{"compound": "2H-MoTe2 (P63/mmc) with Hf on 4.17% of the Mo sites (5.4×10²⁰ cm⁻³)", "system": "bulk layered crystal, periodic array of neutral dopants, at the undoped r2SCAN+rVV10 lattice, site symmetry mm2, no spin-orbit coupling", "method": "r²SCAN on r²SCAN+rVV10 geometries", "remark": "not checked against measurements; another form is close in energy, and other methods may prefer it; its carriers are neither clearly free nor bound", "shift ΔE of the lowest CBM-derived majority-spin level upon doping [eV]": -0.218, "spectral weight of the lowest CBM-derived majority-spin level [%]": 15, "doping-induced conduction band edge shift ΔEc for the second split level from the bottom (majority spin) [eV]": 0.000, "second-lowest split CB-edge level spectral weight, majority spin [%]": 31, "majority-spin shift of the third-lowest conduction-band-edge sublevel upon doping [eV]": 0.060, "majority-spin spectral weight of the third-lowest level of the split bottom of the conduction band [%]": 44}
{"compound": "gas-phase reaction Pt(NH₂)₂F₄ + NH₃ → Pt(NH₂)₃F₃ + HF", "method": "transition-state theory with Eckart tunneling on PW6B95-D3(BJ)//ωB97X-D3(BJ)", "remark": "the same calculation in ωB97M-V missed its lab check on rates; spin-contaminated; a species has a lower, rearranged form; part of the path wasn't followed, so the barrier may be higher", "base-10 logarithm of the limiting high-pressure rate constant k∞ in cm³ molecule⁻¹ s⁻¹ at 100 °C": -24.1, "base-10 logarithm of the limiting high-pressure rate constant k∞ in cm³ molecule⁻¹ s⁻¹ at 200 °C": -22.1, "base-10 logarithm of the limiting high-pressure rate constant k∞ in cm³ molecule⁻¹ s⁻¹ at 300 °C": -20.8, "base-10 logarithm of the limiting high-pressure rate constant k∞ in cm³ molecule⁻¹ s⁻¹ at 400 °C": -19.9}